| compound | system | theory | remark | core-level Zr 3d5/2 binding energy (from the vacuum level of the adsorbate-free surface, calibrated to one measured line) [eV] |
|---|---|---|---|---|
| clean ($\bar{1}$11) face of ZrO$_2$ in the monoclinic phase | Zr atom (bonded to 3 N, H and 5 C, and to O of the surface) of intact adsorbed ZrCp(NMe2)3, coverage 0.75 per nm² | HSE06 ΔSCF on r2SCAN+rVV10 geometries | its lab check passed, but had no case like this; its calibration, in a metal, may not carry over; less sure for a transition metal in a compound | 186.85 |